Mn3GeC [Pm-3m] (no spin) was studied in r²SCAN, where its bulk modulus B0 equals 264 GPa.